Calculated properties

* a-SiO₂ functionalized with OH at 4.1 groups/nm², surface O atom (bonded to Si, and to Si of the adsorbate; 0.4 Å below the adsorbate-free surface's top heavy atom) beside the adsorbed product of the step O-H* + SiMe2(NMe2)2 → O-SiMe2(NMe2)* + HNMe2, θ = 0.69 nm⁻²: r2SCAN ΔSCF on r2SCAN+rVV10 geometries (remark: its lab check passed, but had no case like this; one small patch, and a learned potential made the glass; the surface is metastable, as it has a lower form; the product may have lower forms) E_B(O 1s) (adsorbate-free surface E_vac = 0, calibrated to one experimental line) 537.92 eV, E_B(O 1s) − E_B(substrate O 1s) -0.29 eV, O 1s initial-state shift vs. the substrate line -0.29 eV, screening component of the substrate-referenced oxygen 1s binding-energy shift 0.00 eV
* hydroxylated monoclinic HfO2(-111), with 2.3 terminal OH and 2.3 bridging OH per nm², O atom (in CH3O; bonded to C, and to Hf of the surface; accepting 2 H bonds from O) of reacted SiMe3(OMe) (split into C3H9Si (on O) and CH3O (on Hf)), coverage 0.76 per nm²: HSE06 ΔSCF on r2SCAN+rVV10 geometries (remark: its lab check passed, but had no case like this; other products may be lower) E_B(O 1s) (adsorbate-free surface E_vac = 0, calibrated to one experimental line) 536.05 eV, E_B(O 1s) − E_B(substrate O 1s) 0.85 eV